{"compound": "OH-terminated amorphous Al2O3 (7.2 OH nm⁻²)", "system": "reaction C10H23OSi* + H2 → C10H24OSi + H* at a full inhibitor layer of (dimethylamino)dimethyl(octyl)silane (bound by SiMe2(nOct)(NMe2) + H* → SiC10H23* + C2H7N; 2.7 per nm²), cell footprint 1.11 nm²", "method": "HSE06-D3(BJ)//r2SCAN+rVV10", "remark": "r2SCAN+rVV10 missed its lab check on layers' densities and losses; crowded by its periodic images; includes a surface proton's move; one patch of a glass that a learned potential made; the slab has a lower form", "ΔE‡ (from the adsorbed state) [eV]": 1.80}
{"compound": "bare (0001) face of ruthenium", "system": "reaction C4H7O2* + H2O → nPrCOOH + OH* at a full inhibitor layer of butanoic acid (bound by nPrCOOH → C4H7O2* + ½ H2; 6.3 per nm²), cell footprint 1.57 nm²", "method": "r2SCAN+rVV10", "remark": "this method missed its lab check on layers' densities and losses; includes a rearrangement of the surface; the saddle may be that of another motion", "ΔE‡ (from the adsorbed state) [eV]": 1.12}
{"compound": "bare TiN(100)", "system": "reaction [CH3O3S]* + MoCl5 → Cl* + [CH3O3S]MoCl4* at a full inhibitor layer of methanesulfonic acid (bound by MeSO3H → CH3SO3* + ½ H2; 5.6 per nm²), 1.78 nm² cell", "method": "r2SCAN+rVV10", "remark": "not checked against measurements; from a constrained structure, not a true saddle; the adsorbed precursor is ionized, so this holds only at about one per cell", "ΔE‡ (from the adsorbed state) [eV]": 4.41}
{"compound": "bare Cu(111)", "system": "reaction SiMe2Cl2 → C2H5Cl2Si* + H* (by C-H scission; SiMe2Cl2 = dichlorodimethylsilane), 0.88 nm² cell", "method": "r2SCAN+rVV10", "remark": "this method missed its lab check on barriers", "ΔE‡ (from the adsorbed state) [eV]": 1.33, "transition-state energy relative to the separated reactants [eV]": 0.79}
{"compound": "β-Si3N4(0001) (surface groups per nm²: 6.0 Si-H, 6.0 NH)", "system": "reaction MoF6 → MoF5* + F* (opening one of the surface's Si-N bonds), cell footprint 1.50 nm²", "method": "rev-vdW-DF2//r2SCAN+rVV10", "remark": "r2SCAN+rVV10 missed its lab check on barriers; includes a rearrangement of the surface; the adsorbed molecule has a nearly broken bond; the path was followed in a higher electronic state", "ΔE‡ (from the adsorbed state) [eV]": 2.68}
{"compound": "amorphous SiO2 with 4.1 OH per nm², carrying the product of O-H* + WCl5 → O-WCl4* + HCl", "system": "reaction WCl4* + H2 → WHCl3* + HCl, cell footprint 1.45 nm²", "method": "rev-vdW-DF2//r2SCAN+rVV10", "remark": "not checked against measurements; one patch of a glass that a learned potential made; the precursor's own reaction is doubtful; the saddle may be that of another motion; the slab has a lower form", "ΔE‡ (from the adsorbed state) [eV]": 0.97, "transition-state energy relative to the separated reactants [eV]": 0.91}
{"compound": "rutile SnO2(110) with 4.7 nm⁻² terminal OH and 4.7 nm⁻² bridging OH", "system": "reaction O-H* + MoF6 → O-MoF5* + HF, cell footprint 1.29 nm²", "method": "r2SCAN+rVV10", "remark": "this method missed its lab check on barriers; a lower path may exist; a proton moves first, over the path's highest saddle; includes a surface proton's move; other bonds change too; sensitive to the slab's thickness", "ΔE‡ (from the adsorbed state) [eV]": 0.37}
{"compound": "(110)-oriented Mo with a (2×1) superstructure of O in threefold hollows (one O per two surface Mo atoms)", "system": "reaction Hf(NEtMe)4 → Hf(NEtMe)3* + NEtMe* (Hf(NEtMe)4 = tetrakis(ethylmethylamido)hafnium), cell footprint 1.12 nm²", "method": "RPBE//r2SCAN+rVV10", "remark": "r2SCAN+rVV10 missed its lab check on barriers; a lower path may exist; crowded by its periodic images", "ΔE‡ (from the adsorbed state) [eV]": 0.30, "transition-state energy relative to the separated reactants [eV]": 1.83}
{"compound": "H-terminated Si0.5Ge0.5(100)-(2×1) (one H per dimer atom)", "system": "reaction Ge-H* + Ru(tmm)(CO)3 → Ge-Ru(CO)3(tmm·H)* (Ru(tmm)(CO)3 = tricarbonyl(trimethylenemethane)ruthenium), cell footprint 1.22 nm²", "method": "optB88-vdW//r2SCAN+rVV10", "remark": "r2SCAN+rVV10 missed its lab check on barriers; a higher saddle may lie on the way; an unconfirmed saddle; one random arrangement of the alloy", "ΔE‡ (from the adsorbed state) [eV]": 1.40, "transition-state energy relative to the separated reactants [eV]": 0.85}
{"compound": "amorphous Ta2O5 with 4.7 OH per nm², carrying the product of O-H* + Ru(cymene)(chd) → O-Ru(cymene)(chd·H)*", "system": "reaction Ru(cymene)(chd·H)* + H2 → RuH(cymene)(chd·H)* + H* (with that H on an atom that held the fragment), 1.27 nm² cell", "method": "optB88-vdW//r2SCAN+rVV10", "remark": "not checked against measurements; a lower path may exist; one patch of a glass that a learned potential made; the slab has a lower form", "ΔE‡ (from the adsorbed state) [eV]": 1.04, "transition-state energy relative to the separated reactants [eV]": 0.89}
{"compound": "Si(100)-(2×1) with one Si–NH2 and one Si–H per dimer and all Si–NH2 sites along the same edge of the row", "system": "reaction N-H* + MoO2Cl2 → N-MoOCl2(OH)*, cell footprint 1.18 nm²", "method": "optB88-vdW//r2SCAN+rVV10", "remark": "r2SCAN+rVV10 missed its lab check on barriers; a spin crossing wasn't calculated; other bonds change too; the saddle may be that of another motion", "ΔE‡ (from the adsorbed state) [eV]": 0.48, "transition-state energy relative to the separated reactants [eV]": -0.74, "largest E_a from a path minimum [eV]": 1.38}
{"compound": "bare Pt(111)", "system": "reaction C2H3O2* → CH3* + CO2 at a full inhibitor layer of acetic acid (bound by AcOH → C2H3O2* + ½ H2; 7.2 per nm²), 1.67 nm² cell", "method": "optB88-vdW//r2SCAN+rVV10", "remark": "r2SCAN+rVV10 missed its lab check on layers' densities and losses; a higher saddle may lie on the way", "ΔE‡ [eV]": 2.51}
{"compound": "bare (110) face of tungsten", "system": "reaction C8H17S* → C8H17* + S* at a full inhibitor layer of 1-octanethiol (bound by OctSH → C8H17S* + ½ H2; 6.1 per nm²), cell footprint 1.48 nm²", "method": "r2SCAN+rVV10", "remark": "this method missed its lab check on layers' densities and losses", "ΔE‡ [eV]": 0.70}
{"compound": "clean TiC(100) surface", "system": "reaction C4H9S* → C4H8 + SH* at a full inhibitor layer of butanethiol (bound by BuSH → C4H9S* + H*; 2.5 per nm²), cell footprint 1.21 nm²", "method": "optB88-vdW//r2SCAN+rVV10", "remark": "r2SCAN+rVV10 missed its lab check on layers' densities and losses", "ΔE‡ [eV]": 1.35}
{"compound": "amorphous HfO2 surface with 6.7 F atoms per nm²", "system": "reaction F* + Hf(NMe2)4 → NMe2* + HfF(NMe2)3 (Hf(NMe2)4 = tetrakis(dimethylamido)hafnium), cell footprint 1.19 nm²", "method": "rev-vdW-DF2//r2SCAN+rVV10", "remark": "r2SCAN+rVV10 missed its lab check on barriers; crowded by its periodic images; one patch of a glass that a learned potential made; the slab has a lower form", "ΔE‡ (from the adsorbed state) [eV]": 0.56, "transition-state energy relative to the separated reactants [eV]": -1.74}
{"compound": "amorphous MoO3 slab with a surface OH density of 4.1 per nm², modeling the native oxide on molybdenum", "system": "reaction C6H11* + H2O → C6H12O + H* at a full inhibitor layer of 3-hexyne (bound by hexyne + H* → C6H11*; 2.7 per nm²), cell footprint 1.46 nm²", "method": "optB88-vdW//r2SCAN+rVV10", "remark": "r2SCAN+rVV10 missed its lab check on layers' densities and losses; a higher saddle may lie on the way; an unconfirmed saddle; one patch of a glass that a learned potential made", "ΔE‡ (from the adsorbed state) [eV]": 1.79, "transition-state energy relative to the separated reactants [eV]": 0.88}
{"compound": "bare (0001) face of cobalt", "system": "reaction Ru(EtCp)2 → C14H17Ru* + H* (by C-H scission; Ru(EtCp)2 = bis(ethylcyclopentadienyl)ruthenium) at a full inhibitor layer of acetic acid (bound by AcOH → C2H3O2* + ½ H2; 6.8 per nm²), less one molecule per cell,, cell footprint 1.47 nm²", "method": "optB88-vdW//r2SCAN+rVV10", "remark": "not checked against measurements", "ΔE‡ (from the adsorbed state) [eV]": 1.28}
{"compound": "amorphous TiO2 with 4.1 OH per nm², carrying the product of O-H* + MoO2Br2 → O-MoO2Br* + HBr", "system": "reaction MoO2Br* + H2 → MoHO2* + HBr, 1.46 nm² cell", "method": "rev-vdW-DF2//r2SCAN+rVV10", "remark": "not checked against measurements; one patch of a glass that a learned potential made; the precursor's own reaction is doubtful", "ΔE‡ (from the adsorbed state) [eV]": 1.22, "transition-state energy relative to the separated reactants [eV]": 1.14, "reaction energy with the products still adsorbed, referenced to the separated reactants [eV]": 0.81, "ΔE_rxn (separated reactants → separated products) [eV]": 1.18, "byproduct desorption energy, E_des [eV]": 0.37}
{"compound": "amorphous RuO2 film on Ru(0001) bearing 3.8 OH/nm² (model of the native oxide on Ru)", "system": "reaction C3H9OSi* + H* → C3H10OSi at a full inhibitor layer of (dimethylamino)trimethylsilane (bound by SiMe3(NMe2) + H* → SiC3H9* + C2H7N; 2.5 per nm²), cell footprint 1.57 nm²", "method": "RPBE//r2SCAN+rVV10", "remark": "r2SCAN+rVV10 missed its lab check on layers' densities and losses; its electronic state is in doubt; one patch of a glass that a learned potential made", "ΔE‡ [eV]": 0.31, "reaction energy excluding product desorption [eV]": 0.03, "ΔE_r (gaseous product desorbed) [eV]": -0.49, "byproduct desorption energy, E_des [eV]": -0.52}
{"compound": "bare W-terminated (0001) WC", "system": "reaction HfCp(NMe2)3 → Hf(NMe2)3* + C5H5* (HfCp(NMe2)3 = (cyclopentadienyl)tris(dimethylamido)hafnium), cell footprint 0.88 nm²", "method": "r2SCAN+rVV10", "remark": "this method missed its lab check on barriers; a higher saddle may lie on the way; crowded by its periodic images", "ΔE‡ (from the adsorbed state) [eV]": 1.53, "transition-state energy relative to the separated reactants [eV]": -1.96}
{"compound": "amorphous WO3 with 4.1 OH per nm² (a model of tungsten's native oxide), carrying the product of Mo(PhEt)2 → Mo(PhEt)* + PhEt", "system": "reaction Mo(PhEt)* + H2 → MoH(PhEt·H)*, 1.46 nm² cell", "method": "r2SCAN+rVV10", "remark": "not checked against measurements; a higher saddle may lie on the way; a lower path may exist; one patch of a glass that a learned potential made; the precursor's own reaction is doubtful", "ΔE‡ (from the adsorbed state) [eV]": 0.70, "transition-state energy relative to the separated reactants [eV]": 0.59}
{"compound": "H-terminated Ge(100)-(2×1), one H per surface dimer atom", "system": "reaction PH2(tBu) → PH2* + tBu* (PH2(tBu) = (tert-butyl)phosphine), cell footprint 1.28 nm²", "method": "rev-vdW-DF2//r2SCAN+rVV10", "remark": "r2SCAN+rVV10 missed its lab check on barriers; a higher saddle may lie on the way; a lower path may exist", "ΔE‡ (from the adsorbed state) [eV]": 3.12, "transition-state energy relative to the separated reactants [eV]": 2.80}
{"compound": "distorted cubic TaN(100), bare", "system": "reaction Mo(cht)(CO)3 → Mo(cht)(CO)2* + CO* (Mo(cht)(CO)3 = tricarbonyl(cycloheptatriene)molybdenum), cell footprint 1.54 nm²", "method": "optB88-vdW//r2SCAN+rVV10", "remark": "r2SCAN+rVV10 missed its lab check on barriers; a structure isn't fully relaxed; its electronic state is in doubt; the adsorbed molecule has a nearly broken bond; the ideal slab's distortion is peculiar to this cell", "ΔE‡ (from the adsorbed state) [eV]": 1.65}